DFT results

V_{Am}[0] in americium dioxide (Fm-3m) (24-atom simulation cell) was studied in mBEEF (remark: doubtful), where its average DOS within approximately ±0.4 eV of the Fermi level equals 0.672 states/eV per atom and its spin polarisation in the vicinity of the Fermi level equals 100 %. Within PBEsol, ordered RuCo4In2.5Ga0.5 (I4/mmm) is found to have an average DOS within approximately ±0.4 eV of the Fermi level of 0.955 states/eV per atom, a spin polarisation in the vicinity of the Fermi level of -24.71 %, a maximum local spin moment of 1.326 μB and a formation energy referenced to the P4/mmm phases of RuCo4Ga3 and RuCo4In3 of 19.12 meV per atom. Zr_{Sb}[0] in Zr6GeSb2 (P31m) (27-atom simulation cell) was studied in vdW-DF-C09, where its average DOS within approximately ±0.4 eV of the Fermi level equals 0.754 states/eV per atom. V_{Rh}[0] (site 2 of 2) in ordered W0.5Mo0.5Rh (Pmm2) (32-atom simulation cell) was studied in PBEsol, where its average DOS within approximately ±0.4 eV of the Fermi level equals 0.797 states/eV per atom. Within rVV10, Zn_{Cu} (next to 6 Cu and 6 Ni) in CoNiCu2 (P-6m2) (25% Zn doping) is found to have an average DOS within approximately ±0.4 eV of the Fermi level of 0.894 states/eV per atom, a spin polarisation in the vicinity of the Fermi level of -35.80 %, a net spin magnetic moment per cell of 2.987 μB and a maximum local spin moment of 1.573 μB. Co_{V} in body-centered cubic vanadium (6.25% Co doping) was studied in PBEsol, where its average DOS within approximately ±0.4 eV of the Fermi level equals 1.405 states/eV per atom. Mg_{i}[0] in Mg14GaSn (P-6m2) (32-atom simulation cell) was studied in HSE06, where its average DOS within approximately ±0.4 eV of the Fermi level equals 0.345 states/eV per atom. Mg substituting for In in SrAu2In (R-3m) (1 in 8) was studied in r²SCAN, where its average DOS within approximately ±0.4 eV of the Fermi level equals 0.448 states/eV per atom. Te substituting for S in Sc2SbS (R-3m) (1 in 7) was studied in r²SCAN, where its average DOS within approximately ±0.4 eV of the Fermi level equals 0.437 states/eV per atom. Within vdW-DF-cx, V_{Sc}[0] in Mg7Sc (I4/mmm) (72-atom simulation cell) is found to have an average DOS within approximately ±0.4 eV of the Fermi level of 0.563 states/eV per atom. Within PBEsol, a neutral Au-on-La antisite (14-fold site) in La5Pd2Au (I4/mcm) (32-atom cell) is found to have an average DOS within approximately ±0.4 eV of the Fermi level of 1.108 states/eV per atom. Within TM, O_{N} in Zr3GeN (Cmcm) (1 of 6 replaced) is found to have an average DOS within approximately ±0.4 eV of the Fermi level of 0.453 states/eV per atom. YScCS (R3m) was studied in PBEsol, where its average DOS within approximately ±0.4 eV of the Fermi level equals 0.134 states/eV per atom. Within PBEsol, V_{Al}[0] (12-fold site) in AgGa4Al3 (P-1) (32-atom simulation cell) is found to have an average DOS within approximately ±0.4 eV of the Fermi level of 0.394 states/eV per atom. Within PBEsol, a neutral Ti vacancy in a sheet of GeTiTe3 (30-atom cell) is found to have an average DOS within approximately ±0.4 eV of the Fermi level of 0.482 states/eV per atom, a net spin magnetic moment per cell of 0.000 μB and a maximum local spin moment of 0.000 μB. Within r²SCAN+SOC, Cu_{Pd}[0] in CaLaPdCu (F-43m) (32-atom simulation cell) is found to have an average DOS within approximately ±0.4 eV of the Fermi level of 0.618 states/eV per atom. Within r²SCAN+SOC, Bi_{Sr}[0] (next to 6 Te) in Sr4BiTe3 (Pm-3m) (32-atom simulation cell) is found to have an average DOS within approximately ±0.4 eV of the Fermi level of 0.383 states/eV per atom. C15 GdNi2 was studied in optB88-vdW+U, where its average DOS within approximately ±0.4 eV of the Fermi level equals 0.626 states/eV per atom, its spin polarisation in the vicinity of the Fermi level equals 12.51 % and its maximum local spin moment equals 6.948 μB. In_{Ti} in ordered Hf0.5Ti0.5Se1.5Te0.5 (P2_1/m) (1 of 4 replaced) was studied in TASK (remark: doubtful: the average over energy may be far from the value at the Fermi level itself, and can even change the other way), where its average DOS within approximately ±0.4 eV of the Fermi level equals 0.249 states/eV per atom. Ag_{Mg} in CaMgGa2 (P4/mmm) (1 of 8 replaced) was studied in vdW-DF-cx, where its average DOS within approximately ±0.4 eV of the Fermi level equals 0.336 states/eV per atom. Zr_{Ta} in 1T-tantalum(IV) sulfide (25% Zr doping) was studied in r²SCAN+D3(BJ)-ATM, where its average DOS within approximately ±0.4 eV of the Fermi level equals 0.431 states/eV per atom. ScGe (P21/m) was studied in r²SCAN, where its average DOS within approximately ±0.4 eV of the Fermi level equals 0.473 states/eV per atom. Within HSE06, Ca2ScPd3As4 (P-4m2) is found to have an average DOS within approximately ±0.4 eV of the Fermi level of 0.285 states/eV per atom. Ge_{Si} in Co2AlSi2 (P-3m1) (1 of 18 replaced) was studied in r²SCAN, where its average DOS within approximately ±0.4 eV of the Fermi level equals 0.325 states/eV per atom. Within HSE06, Zn substituting for Mg in Ca2MgNi2 (C2/m) (1 in 7) is found to have an average DOS within approximately ±0.4 eV of the Fermi level of 0.342 states/eV per atom. Ba2Ir2BGe2 (C2/m) was studied in rev-vdW-DF2, where its average DOS within approximately ±0.4 eV of the Fermi level equals 0.376 states/eV per atom. Within PBEsol, a neutral Y interstitial in MgY2S3 (P-3m1) (24-atom cell) is found to have an average DOS within approximately ±0.4 eV of the Fermi level of 0.383 states/eV per atom. Au_{Ni} in Ir2CoNiAl4 (P4/mmm) (1 of 4 replaced) was studied in LDA, where its average DOS within approximately ±0.4 eV of the Fermi level equals 0.448 states/eV per atom, its net spin magnetic moment per cell equals 0.005 μB and its maximum local spin moment equals 0.002 μB. Within PBEsol, Au_{Rh} in RuRhGa2 (P4/mmm) (1 of 8 replaced) is found to have an average DOS within approximately ±0.4 eV of the Fermi level of 0.347 states/eV per atom. Within HSE06, Zr2Ti2Al3 (Cmmm) is found to have an average DOS within approximately ±0.4 eV of the Fermi level of 0.450 states/eV per atom. Within r²SCAN, Zr3Co8Zn (Cm) is found to have an average DOS within approximately ±0.4 eV of the Fermi level of 0.875 states/eV per atom, a spin polarisation in the vicinity of the Fermi level of -39.51 % and a maximum local spin moment of 1.546 μB. N_{O} (1-fold site) in tetragonal PbVO3 (16.7% N doping) was studied in LDA (remark: doubtful: it relaxed to a cell whose proportions differ from the given one's by over 8%), where its average DOS within approximately ±0.4 eV of the Fermi level equals 0.480 states/eV per atom, its spin polarisation in the vicinity of the Fermi level equals 6.50 %, its net spin magnetic moment per cell equals 0.109 μB and its maximum local spin moment equals 0.067 μB.